Simulation summary

orthorhombic lead gadolinium copper sulfide (PbGdCuS3) (Cmcm, No. 63) by DFT-r2SCAN → ΔEf -1.28 eV atom⁻¹
orthorhombic Cm3NbO7 (Cmcm, No. 63) by DFT-r2SCAN → ΔEf -3.41 eV atom⁻¹
tetragonal intermetallic Hf5Fe4Pt (P4/mmm, No. 123) by DFT-r2SCAN → ΔEf -0.32 eV atom⁻¹
cubic barium zinc hydride (Ba2ZnH6) (Fm-3m, No. 225) by DFT-r2SCAN → ΔEf -0.48 eV atom⁻¹
triclinic potassium manganese bromide (K2Mn2Br7) (P-1, No. 2) by r²SCAN+U+rVV10 → ΔEf -1.34 eV atom⁻¹
SrCaZn (I4mm) by DFT-r2SCAN → ΔEf -0.14 eV atom⁻¹
NaPuS2 (R-3m) by DFT-r2SCAN → ΔEf -1.94 eV atom⁻¹
orthorhombic Ni6Sr3Sb4P2 (Immm, No. 71) by DFT-r2SCAN → ΔEf -0.67 eV atom⁻¹
orthorhombic barium gold sulfide (Ba2AuS3) (Immm, No. 71) by r²SCAN+rVV10 → ΔEf -1.69 eV atom⁻¹
triclinic barium chromium plutonium nitride (BaCrPuN4) (P-1, No. 2) by DFT-r2SCAN → ΔEf -1.04 eV atom⁻¹
CaTeSe2 (P4/mmm) by r²SCAN+rVV10 → ΔEf -1.08 eV atom⁻¹
orthorhombic ordered TaTe0.5S1.5 (Imm2, No. 44) by r²SCAN+rVV10 → ΔEf -1.00 eV atom⁻¹
SrPt6Ga12 (R-3m) by DFT-r2SCAN → ΔEf -0.63 eV atom⁻¹
rhombohedral intermetallic BaAg9In2 (R-3m, No. 166) by DFT-r2SCAN → ΔEf -0.09 eV atom⁻¹
orthorhombic rubidium barium chromium fluoride (RbBaCrF6) (Imma, No. 74) by r²SCAN+U → ΔEf -3.44 eV atom⁻¹
tetragonal CuRb2BrF6 (I4/mmm, No. 139) by DFT-r2SCAN → ΔEf -2.03 eV atom⁻¹
monoclinic intermetallic Mg4Al3 (C2/m, No. 12) by DFT-r2SCAN → ΔEf 0.03 eV atom⁻¹
SrMgSF2 (P4mm) by DFT-r2SCAN → ΔEf -3.21 eV atom⁻¹
rhombohedral FrFeC2O6 (R-3, No. 148) by r²SCAN+U → ΔEf -1.72 eV atom⁻¹
orthorhombic sodium silver manganese bromide (NaAgMnBr4) (Imma, No. 74) by r²SCAN+U+rVV10 → ΔEf -1.13 eV atom⁻¹
tetragonal intermetallic Ba2CaAu3Bi4 (P-4m2, No. 115) by r²SCAN+rVV10 → ΔEf -0.70 eV atom⁻¹
monoclinic MnNBr3 (C2/m, No. 12) by r²SCAN+U+rVV10 → ΔEf -0.68 eV atom⁻¹
rhombohedral calcium zirconium tin oxide (Ca2ZrSnO6) (R3, No. 146) by DFT-r2SCAN → ΔEf -3.03 eV atom⁻¹
monoclinic strontium manganese nitride (Sr8Mn3N9) (P2_1/c, No. 14) by DFT-r2SCAN → ΔEf -0.89 eV atom⁻¹